Calculations on Al2GeO5 (Pnnm) with HSE06 hybrid DFT yield a high-frequency dielectric constant ε∞ of 2.78, a n of 1.67, a birefringence of 0.016, a reflectance R (hν < Eg) of 0.063 and an electronic polarisability of 8.04 Å³ per formula unit.